Computed values

According to r²SCAN-D4//ωB97X-D3(BJ), the gas-phase DEA reaction HOBr + e⁻ → OH⁻ + Br (remark: not checked against measurements) has a thermodynamic threshold (T = 0 K) of 0.43 eV.
According to r²SCAN-D4//ωB97X-D3(BJ), the gas-phase dissociative electron attachment e⁻ + W(CO)4(NCMe) → W(CO)3(NCMe)⁻ + CO (NCMe: acetonitrile) (remark: not checked against measurements) has a thermodynamic threshold (T = 0 K) of 0.26 eV.
At the PBE0-D3(BJ)//ωB97X-D3(BJ) level, the gas-phase dissociative electron attachment e⁻ + Ti(iPr)(OMe)3 → Ti(OMe)3 + iPr⁻ (remark: not checked against measurements) shows a thermodynamic threshold (T = 0 K) of 2.41 eV.
According to B2GP-PLYP-D3(BJ)//ωB97X-D3(BJ), the gas-phase dissociative electron attachment e⁻ + SiMeI3 → SiI3 + CH3⁻ (remark: not checked against measurements) has a thermodynamic threshold (T = 0 K) of 3.57 eV.